Calculations on Mg<sub>13</sub>Ag<sub>12</sub>Al<sub>4</sub>Ge<sub>16</sub> (space group I-43m) with DFT-PBEsol yield a shear modulus of 19 GPa and a Young's modulus E of 52 GPa.

Calculations on CdZnSb<sub>3</sub>As (space group P4<sub>1</sub>) with DFT-r2SCAN yield a compression modulus of 44 GPa.